{"formula": "TiSiO4", "sg": "Pmc21", "case": "(010) surface, 15.3 Å film", "xc": "rigid-ion Morse (force field)", "surface energy [J m⁻²]": 1.74}
{"formula": "HfZr2N3", "sg": "I4/mmm", "case": "neutral missing zirconium atom, 30-atom simulation cell", "xc": "DFT (PBEsol)", "density of states within about 0.4 eV of the Fermi energy [states/eV per atom]": 0.247}